PBEsol on HSE06 geometries predicts that a substitutional niobium impurity at the hafnium site complexed with a vacant oxygen site in monoclinic hafnium(IV) oxide (charge +2, spin 1/2, on the O site with 3 Hf at a mean 2.08 Å, about C1 symmetry, nucleus: Hf with 7 O at 2.04 to 2.30 Å, 3.48 Å from the atom with the most spin) (remark: hardly checked against measurements for such a metal; the isotropic part lacks core polarization) has an A$_{iso}$(¹⁷⁷Hf) of 23.2 MHz and an axial part (A∥ − A$_{iso}$)/2 of the ¹⁷⁷Hf hyperfine tensor of 0.95 MHz.